When LaRhH3 [Pm-3m] is calculated with r2SCAN meta-GGA, the compression modulus is 120 GPa. We ran r²SCAN+rVV10 on B24As3P [R3m, #160] and found that its magnetic moment per atom is 0.00 μ_B/atom. We ran r2SCAN meta-GGA on Ca2FeCu2ZnAs4 [P3m1] and found that its energy relative to competing phases is 47 meV/atom, its energy of cohesion is 3.57 eV atom⁻¹ and its DOS(EF) is 0.28 per eV per atom. When a (100) slab of Na2HgTe2 (sodium mercury telluride) [I-42d, #122] is calculated with r²SCAN+rVV10, the surface energy γ is 0.35 J m⁻².